Formula  Space group  Theory  Weighted hole mobility [cm²/(V s)]  Hole mobility in the basal plane, where the crystal is tetragonal, trigonal or hexagonal [cm²/(V s)]
TlSe-type thallium indium ditelluride  -  PBEsol, with HSE06's band energies  30  110
beta-indium monoselenide  P6_3/mmc, No. 194  PBEsol, with HSE06's band energies  62  37